DFT results

Compound & Space group & Case & Method & Result \\
\hline
Pd$_2$CuSn$_4$ & R-3m & -0.8% biaxial strain parallel to (10-10) & r2SCAN meta-GGA & average DOS within approximately ±0.2 eV of the Fermi level 0.348 states/eV per atom; energy relative to the unstrained structure 0.998 meV atom⁻¹; direction-averaged in-plane stress σ$_{ip}$ (positive for tension) -0.955 GPa \\
AgCu$_2$Ga & P-6m2 & - & mBEEF & average DOS within approximately ±0.2 eV of the Fermi level 0.217 states/eV per atom; mean magnitude of the group velocity on the Fermi surface 9.936 10⁵ m/s \\
MgZrNi$_2$ & P4/mmm & - & GAM & average DOS within approximately ±0.2 eV of the Fermi level 0.790 states/eV per atom; mean magnitude of the group velocity on the Fermi surface 4.009 10⁵ m/s; Hill shear modulus 46.99 GPa; aggregate Young's modulus Y (VRH) 120.8 GPa; elastic stiffness c11 134.7 GPa; elastic stiffness c12 77.95 GPa \\
theta-TaN & P-6m2 & +1.5% biaxial strain in the (10-10) plane, other dimensions held & MS-B86bl & average DOS within approximately ±0.2 eV of the Fermi level 0.030 states/eV per atom; energy relative to the unstrained structure 12.86 meV atom⁻¹; direction-averaged in-plane stress σ$_{ip}$ (positive for tension) 12.47 GPa \\